First-principles data

RPBE//r2SCAN+rVV10 run on α-quartz SiO2(0001) after exchange of 7.0 O/nm² for Cl at a Cl:O ratio of 2:1, starting from the bare siloxane termination, reaction O(surface) + 2 HCl(g) → 2 Cl(surface) + H2O(g), 1.44 nm² cell (remark: not checked against measurements; a rebuilt layer, which a real surface needn't reach) finished: mean reaction energy (from zero up to this coverage) = 0.23 eV, mean reaction energy (from 4.9 per nm² up to this coverage) = 1.04 eV
r2SCAN+rVV10 run on β-Si3N4(10-10) with 4.5 NH2 and 4.5 NH per nm², after replacing 0.8 NH2 per nm² by Cl, reaction NH2(surface) + 1/2 Cl2(g) → Cl(surface) + 1/2 N2(g) + H2(g), 1.32 nm² cell (remark: not checked against measurements) finished: mean reaction energy (from zero up to this coverage) = -0.33 eV
rev-vdW-DF2//r2SCAN+rVV10 run on Ag(111) slab, initially bare, with H surface coverage of 3.5 atoms per square nanometre, reaction H(g) → H(surface), 0.86 nm² cell (remark: r2SCAN+rVV10 missed its lab check) finished: mean reaction energy (from zero up to this coverage) = -2.25 eV
RPBE//r2SCAN+rVV10 run on GaN(10-10), with one OH on each top Ga and one H on each top N, after replacing 6.1 OH per nm² by Cl, reaction OH(surface) + 1/2 Cl2(g) → Cl(surface) + 1/2 O2(g) + 1/2 H2(g), 0.99 nm² cell (remark: not checked against measurements) finished: mean reaction energy (from zero up to this coverage) = 1.13 eV
rev-vdW-DF2//r2SCAN+rVV10 run on initially clean Si(100)-p(2×2) with buckled dimers after adsorption of 0.8 S atoms per nm², reaction S(g) → S(surface), 1.18 nm² cell (remark: r2SCAN+rVV10 missed its lab check on metals) finished: mean reaction energy (from zero up to this coverage) = -4.81 eV
rev-vdW-DF2//r2SCAN+rVV10 run on Ir(100) slab, initially bare, with I surface coverage of 10.2 atoms per square nanometre, reaction HI(g) → I(surface) + 1/2 H2(g), 1.18 nm² cell (remark: r2SCAN+rVV10 missed its lab check; a rebuilt layer, which a real surface needn't reach) finished: mean reaction energy (from zero up to this coverage) = -1.34 eV
rev-vdW-DF2//r2SCAN+rVV10 run on Ru(10-10) slab, initially bare, with F surface coverage of 13.1 atoms per square nanometre, reaction F(g) → F(surface), 0.92 nm² cell (remark: r2SCAN+rVV10 missed its lab check; r2SCAN+rVV10's magnetism here may be an artefact) finished: mean reaction energy (from zero up to this coverage) = -4.17 eV
HSE06//r2SCAN+rVV10 run on initially bare α-Al2O3(1-102), after adsorbing 1.6 HF per nm², reaction HF(g) → HF(surface, split or whole), 1.22 nm² cell (remark: not checked against measurements) finished: mean reaction energy (from zero up to this coverage) = -2.03 eV, mean reaction energy (from 0.8 per nm² up to this coverage) = -2.07 eV